DFT results

Q: What does r2SCAN ΔSCF on r2SCAN+rVV10 geometries give for a C atom (in C8H19HfN2O2; bonded to 2 O and C) of the adsorbed product of the step O-Hf(NEtMe)3* + AcOH → O-Hf(NEtMe)2(OAc)* + HNEtMe (earlier: Hf(NEtMe)4 binds at O-H and loses NEtMe as HNEtMe) on low-cristobalite SiO₂ (101) facet terminated by single silanols at 4.9/nm² (θ = 0.61 nm⁻²) (remark: not checked against measurements; the product may have lower forms)?
A: The ΔBE_initial-state(C 1s) vs. C bonded to 2 O and C in AcOH(g) is 0.61 eV.

Q: What does optB88-vdW//rev-vdW-DF2 give for the CHCHNH₂ adsorbate on the Co/Si-terminated CoSi₂(110) facet (remark: the same calculation in rev-vdW-DF2 missed its lab check)?
A: The formation energy (gas-phase references: CH₄, NH₃, H₂) is 1.63 eV.

Task: estimate the rev-vdW-DF2 result for a bilayer of WSiGeN4 (N-Si-N-W-N-Ge-N from the bottom) in AbBcBbA BaAcAaB stacking (site order: bottom to top, uppercase = anion) (remark: not checked against measurements).
Answer: interlayer separation measured between the facing planes of atoms 2.843 Å, electrostatic potential difference (vacuum above minus vacuum below) -1079.2 mV, interlayer shear mode of rigid layers 19.4 cm⁻¹ and rigid-layer breathing mode frequency 26.9 cm⁻¹

Q: What does HSE give for Sc on Zr's site next to a vacancy of O in monoclinic ZrO2 in P21/c (charge +2, spin 1/2, on the O site with 3 Zr at a mean 2.09 Å, about C1 symmetry, nucleus: O with 2 Zr at 2.05 to 2.18 Å and 1 Sc at 2.11 Å, 2.51 Å from the atom with the most spin)?
A: The ¹⁷O HFC principal value A_ii (lowest in magnitude) is -3.94 MHz, the intermediate-magnitude principal value of the ¹⁷O hyperfine tensor is -4.58 MHz, the ¹⁷O principal hyperfine coupling constant (largest in magnitude) is -63.5 MHz and the core correction A_1c to the ¹⁷O Fermi-contact hyperfine coupling is 16.8 MHz.